Simulation summary

[r2SCAN+rVV10] initially clean Si(100)-p(2×2) with buckled dimers after adsorption of 3.4 HBr molecules per nm², removal of one surface atom as SiBr4(g), cell area 1.18 nm² (remark: not checked against measurements; an upper bound): lowest removal energy found among the sites, with any ligands supplied by the surface = 7.03 eV